Crystal & Space group & System & Functional & Remark & Result \\
\hline
Sc$_2$Cu$_3$Ga & R-3m & silicon atom occupying a gallium lattice site, 1 in 4 & WC & - & average DOS within approximately ±0.4 eV of the Fermi level 0.830 states/eV per atom \\
NaLuO$_2$(11-20) surface & R-3m & 9.9 Å film & HSE06 & - & average nearest-neighbor distance 2.197 Å; film thickness t from the outermost nuclear positions 8.080 Å; minimum interatomic distance 2.095 Å \\
AgInSn(11-20) surface & R3m & 6.7 Å film & HSE06 & doubtful & E$_{vac}$ − E$_F$ 4.1 eV \\
Nb$_2$ZnAl$_3$(10-10) surface & P6$_3$/mmc & 8.9 Å film & r2SCAN+SOC & - & computed electronic band gap 0.0 eV \\
InGaTe$_3$(100) surface & C2 & 19.1 Å film & HISS+SOC & doubtful: the cell's symmetry or starting geometry may have kept it from a lower structure & computed lowest direct bandgap 1.316 eV \\
MgZrPd & P31m & neutral interstitial boron, 27-atom cell, from the pure elements & PET-OMAD-S (machine-learned potential) & - & E$_{form}$ 0.1 eV \\
monoclinic ordered In0.2Ga0.2Al0.6Sb(010) & Cm & slab thickness = 6.6 Å & r2SCAN & - & surface energy γ 0.6 J m⁻² \\
Mo$_2$SSe$_2$Te & Cm & atomically thin sheet, 2 layers & rVV10 & - & cleavage energy 0.5 J m⁻² \\